First-principles data

Crystal	Symmetry	System	Theory	Remark	Result
ZrMnCoSn intermetallic	F4̄3m, cubic	-	r2SCAN+rVV10	doubtful: the cells may be in different spin or electronic states, so their differences needn't come from the stated change	volume 15.0 Å³/atom
ordered Si₀.₅Ge₀.₅S₂	Pc, monoclinic	(2,2) superlattice	GW (G₀W₀@r2SCAN)	-	calculated band gap 4.42 eV